DFT results

InFe$_2$Zr (P4/mmm)
functional: HSE06
net magnetization: 0.91 μB/atom

NiIrCrTa (Pmmm)
functional: OFR2
net magnetization: 0.32 μB/atom

GaMn$_2$VO$_6$ (R3)
functional: r2SCAN
net magnetization: 1.00 μB/atom

Pt$_2$Co$_3$Fe$_3$ (Fmmm)
functional: HSE06
remark: doubtful: the cells may be in different spin or electronic states, so their differences needn't come from the stated change
net magnetization: 2.01 μB/atom

Ru2Co2Cu (I4mm)
functional: PBEsol+SOC
net magnetization: 0.15 μB/atom

CoMg$_3$O$_6$ (R$\bar{3}$)
functional: PBEsol
net magnetization: 0.30 μB/atom

CuAg$_2$NiO$_4$ (P2/m), +1% biaxial strain in the (001) plane, other dimensions held
functional: PBEsol
net magnetization: 0.09 μB/atom

Ga$_2$CdCoSr (P4/mmm), on the lattice of SrCoZnGa2
functional: LDA
net magnetization: 0.00 μB/atom

NiPtCo$_6$ (Pmm2)
functional: MGGAC
net magnetization: 1.50 μB/atom

VAlO$_3$ (C2/m), spins parallel
functional: HSE06
net magnetization: 0.40 μB/atom

cubic Laves phase Fe$_2$La
functional: r2SCAN
net magnetization: 1.37 μB/atom

NiK$_2$Cl$_5$ (I4mm), on the lattice of Rb2NiCl5
functional: PBEsol
net magnetization: 0.12 μB/atom